LDA run on FeTaS2Se2 (space group P-6m2) finished: DOS within ~0.2 eV of E_F = 0.698 states/eV per atom, near-E_F spin polarization = -13.39 %, highest spin moment of any atom = 1.544 μB
r²SCAN run on Ag2 In1 Ni1 (space group P3m1), at 8 GPa finished: DOS within ~0.2 eV of E_F = 0.488 states/eV per atom, ⟨v_F⟩ = 5.891 10⁵ m/s
PBEsol run on Ag1 Au2 Sn1 (space group F-43m) finished: DOS within ~0.2 eV of E_F = 0.265 states/eV per atom, ⟨v_F⟩ = 9.357 10⁵ m/s
TPSS run on orthorhombic PtSi (space group Pnma), (001) in-plane biaxial strain of -2.4% finished: DOS within ~0.2 eV of E_F = 0.259 states/eV per atom
PBEsol run on Mo1 N2 Zr1 (space group P-6m2), (10-10) in-plane biaxial strain of -1% finished: DOS within ~0.2 eV of E_F = 0.553 states/eV per atom, strain energy E_s = 3.580 meV/atom, average of the two in-plane principal stresses (tension taken as positive) = -5.346 GPa
PBE run on Hf1 Se2 Sn1 Te2, isolated sheet finished: DOS within ~0.2 eV of E_F = 0.259 states/eV per atom
revTPSS run on Mo1 N2 Nb1 (space group P-3m1), uniaxial [0001] strain of -1% finished: DOS within ~0.2 eV of E_F = 0.398 states/eV per atom
PBE run on MoVC2 (space group P-3m1) finished: DOS within ~0.2 eV of E_F = 0.731 states/eV per atom, ⟨v_F⟩ = 3.088 10⁵ m/s
LAK run on GeGa2Te4 (space group R3m) (remark: doubtful) finished: DOS within ~0.2 eV of E_F = 0.193 states/eV per atom
PBE run on Ga1 Sb1 Se1 Te2, isolated sheet finished: DOS within ~0.2 eV of E_F = 0.368 states/eV per atom
rSCAN run on Nb1 Se2 Sn1 Te2 (space group P2/m), at the lattice parameters of NbPtSe2Te2 finished: DOS within ~0.2 eV of E_F = 0.389 states/eV per atom
PBE+SOC run on C1 N1 Zr2 (space group R-3m) finished: DOS within ~0.2 eV of E_F = 0.248 states/eV per atom, ⟨v_F⟩ = 8.092 10⁵ m/s